Computed values

formula	case	functional	average DOS within approximately ±0.4 eV of the Fermi level [states/eV per atom]
fcc titanium	neutral Ti self-interstitial (Ti_i), 27-atom cell	DFT (PBE)	1.574